Computed values

Formula; Symmetry; Method; Result
Sc3PtGa2AlGe2; Amm2; r2SCAN; "electrons per atom (filled shells, Ge 4p) 3.2; band centre from the Fermi level (filled shells, Ge 4p) -3.66 eV"
CrHfSe4; P2/m; r²SCAN+rVV10; bulk modulus 41 GPa